r²SCAN run on BAs in F-43m, no. 216, [111] tensile test under a steady hydrostatic tensile preload of 2 GPa, otherwise free to deform, stress and strain zeroed after preloading finished: ε_trans (⊥ load, ⊥ [1-10]) at ε_axial = +1% = -0.1 %, ε_trans (⊥ load, ⊥ [1-10]) at ε_axial = +2.5% = -0.2 %, ε_trans (⊥ load, ⊥ [1-10]) at ε_axial = +5% = -0.3 %, ε_trans (⊥ load, ⊥ [1-10]) at ε_axial = +7.5% = -0.4 %, ε_trans (⊥ load, ⊥ [1-10]) at ε_axial = +10% = -0.5 %, ε_trans (⊥ load, ⊥ [1-10]) at ε_axial = +12.5% = -0.5 %
r²SCAN run on SiC in F-43m, no. 216, [211] tensile deformation with full transverse and shear relaxation finished: ε_trans (⊥ load, ⊥ [01-1]) at ε_axial = +1% = -0.1 %, ε_trans (⊥ load, ⊥ [01-1]) at ε_axial = +2.5% = -0.2 %, ε_trans (⊥ load, ⊥ [01-1]) at ε_axial = +5% = -0.4 %, ε_trans (⊥ load, ⊥ [01-1]) at ε_axial = +7.5% = -0.6 %, ε_trans (⊥ load, ⊥ [01-1]) at ε_axial = +10% = -0.9 %, ε_trans (⊥ load, ⊥ [01-1]) at ε_axial = +12.5% = -1.0 %
r²SCAN run on Cu in Fm-3m, no. 225, ordered alloy with Nb on 1 of 16 Cu sites, neutral Im-3m Cu15Nb cell, [110] uniaxial tensile loading, all other stresses relaxed to zero finished: transverse strain along [001] at 1% tensile strain = -0.9 %, transverse strain along [001] at 2.5% tensile strain = -2.3 %, transverse strain along [001] at 5% tensile strain = -5.0 %, transverse strain along [001] at 6.2% tensile strain = -6.4 %, transverse strain along [001] at 7.5% tensile strain = -8.1 %, transverse strain along [001] at 10% tensile strain = -12.4 %
r²SCAN run on Mo3Al in Pm-3n, no. 223, Cr3Si-type, uniaxial tension along [100], other stress components relaxed finished: ε_trans (⊥ load, ⊥ [010]) at ε_axial = +15% = -2.5 %, ε_trans (⊥ load, ⊥ [010]) at ε_axial = +17.5% = -2.9 %
r²SCAN run on InP in F-43m, no. 216, ordered alloy with Sb on 1 of 8 P sites, F-43m In8P7Sb cell, zero net charge, [111] tensile loading, transverse and shear stresses relaxed finished: transverse strain along [1-10] at 1% tensile strain = -0.2 %, transverse strain along [1-10] at 2.5% tensile strain = -0.5 %, transverse strain along [1-10] at 5% tensile strain = -1.0 %, transverse strain along [1-10] at 7.5% tensile strain = -1.4 %, transverse strain along [1-10] at 10% tensile strain = -1.7 %, transverse strain along [1-10] at 12.5% tensile strain = -1.9 %
r²SCAN run on W in Im-3m, no. 229, ordered alloy with Ge on 1 of 16 W sites, W15Ge cell in Pm-3m, no net charge, uniaxial-stress tension in [100], other stress components zero finished: ε_trans (⊥ load, ⊥ [010]) at ε_axial = +15% = -4.8 %, ε_trans (⊥ load, ⊥ [010]) at ε_axial = +16.2% = -5.3 %, ε_trans (⊥ load, ⊥ [010]) at ε_axial = +17.5% = -5.8 %
r²SCAN run on NbN in Fm-3m, no. 225, compressive loading in the [111] direction, uniaxial stress state (remark: in r2SCAN the structure is unstable, or nearly so, even before it's strained) finished: lateral strain ε_lat normal to the plane containing the load axis and [1-10] at 12% longitudinal compressive strain = 4.9 %, lateral strain ε_lat normal to the plane containing the load axis and [1-10] at 14% longitudinal compressive strain = 5.9 %, lateral strain ε_lat normal to the plane containing the load axis and [1-10] at 16% longitudinal compressive strain = 7.0 %, lateral strain ε_lat normal to the plane containing the load axis and [1-10] at 17.3% longitudinal compressive strain = 7.8 %, lateral strain ε_lat normal to the plane containing the load axis and [1-10] at 18% longitudinal compressive strain = 8.2 %, lateral strain ε_lat normal to the plane containing the load axis and [1-10] at 19% longitudinal compressive strain = 8.8 %
r²SCAN run on TaAl3 in I4/mmm, D022 structure, in compression along [110], other stresses relaxed (remark: past the first instability in r2SCAN) finished: [001] lateral strain at a longitudinal compressive strain of 14% = 2.5 %, [001] lateral strain at a longitudinal compressive strain of 16% = 2.8 %, [001] lateral strain at a longitudinal compressive strain of 18% = 3.2 %, [001] lateral strain at a longitudinal compressive strain of 20% = 3.5 %, [001] lateral strain at a longitudinal compressive strain of 22% = 3.8 %, [001] lateral strain at a longitudinal compressive strain of 24% = 4.1 %
r²SCAN run on TaC in Fm-3m, no. 225, [111] tensile deformation with full transverse and shear relaxation (remark: past the first instability in r2SCAN) finished: transverse strain along [1-10] at 27.5% tensile strain = -4.9 %, transverse strain along [1-10] at 30% tensile strain = -5.5 %, transverse strain along [1-10] at 32.5% tensile strain = -6.1 %, transverse strain along [1-10] at 35% tensile strain = -6.8 %, transverse strain along [1-10] at 37.5% tensile strain = -7.3 %, transverse strain along [1-10] at 40% tensile strain = -7.9 %